Compound & Symmetry & Theory & Remark & net magnetization [μB/atom] \\
\hline
monoclinic NaNbN$_2$ & P2/c & r2SCAN & - & 0.00 \\
triclinic ScGa$_3$O$_6$ & P$\bar{1}$ & HSE06 & - & 0.00 \\
orthorhombic zinc orthotitanate & Pnma & HSE06 & - & 0.00 \\
tetragonal RbGa$_2$TiSbO$_8$ & P4$_2$/m & r2SCAN & - & 0.00 \\
trigonal Na$_3$V$_5$O$_{14}$ & P31m & r2SCAN & - & 0.00 \\
Na3Pt4Ge4 & I-43m & r2SCAN & - & 0.00 \\
rock-salt magnesium telluride & - & HSE06 & - & 0.00 \\
tetragonal SmCo₂B₂ & I4/mmm & r2SCAN & 4f moments left out & 0.00 \\
WMnFeAl & F-43m & r2SCAN & - & 0.00 \\
rhombohedral CsBa$_6$HfRu$_4$O$_{18}$ & R3m & r2SCAN+rVV10 & - & 0.00 \\
monoclinic AcTaO$_4$ & P2/c & r2SCAN+rVV10 & - & 0.00 \\
tetragonal Ag$_{16}$Mg$_7$PdSi$_8$Se$_{32}$ & P$\bar{4}$2m & HSEsol & - & 0.00 \\
trigonal In$_2$ZrN$_2$ & P$\bar{3}$m1 & r2SCAN & - & 0.00 \\
trigonal Ti$_3$O & P$\bar{3}$1c & r2SCAN+rVV10 & - & 0.00 \\
orthorhombic HgBe$_2$Te$_3$ & Pmn2$_1$ & r2SCAN+rVV10 & - & 0.00 \\
SiPoO4 & I41/amd & r2SCAN & - & 0.00 \\
trigonal Ir$_3$Be$_2$Al & P$\bar{3}$m1 & r2SCAN & - & 0.00 \\
rhombohedral Ru$_4$Al$_3$ & R$\bar{3}$ & r2SCAN & - & 0.00 \\
tetragonal Li$_4$Ca$_2$FeSiO$_8$ & P$\bar{4}$2m & r2SCAN+U & the magnetic order is undecided & 0.25 \\
monoclinic CuIn$_3$V$_4$O$_{16}$ & P2/m & r2SCAN+U & - & 0.00 \\
Ca33Mn4GeO38 & R3 & r2SCANh & the magnetic order is undecided & 0.00 \\
tetragonal TiSi$_2$O$_6$ & P4$_3$2$_1$2 & r2SCAN & - & 0.00 \\
Mg2Ga3IrO8 & R-3m & r2SCAN & - & 0.00 \\
orthorhombic UReB$_4$ & Cmmm & r2SCAN & - & 0.00 \\
tetragonal Sc$_2$Rh$_3$Pb$_2$ & I4/mmm & r2SCAN & - & 0.00 \\
orthorhombic Hf$_3$NiAu$_2$Al$_2$Sn & Imm2 & PBEsol & - & 0.00 \\
orthorhombic NbIrSi$_2$ & Pbam & r2SCAN & - & 0.00 \\
BaCaN & F-43m & r2SCAN+rVV10 & - & 0.00 \\
tetragonal LaAlSi & I4$_1$md & r2SCAN+rVV10 & - & 0.00 \\
tetragonal TaVO$_4$ & I4$_1$md & r2SCAN+U & - & 0.33 \\
orthorhombic PbCd$_2$O$_4$ & Pbam & r2SCAN & - & 0.00 \\
tetragonal Cd$_2$NF & I4$_1$/amd & r2SCAN+rVV10 & - & 0.00 \\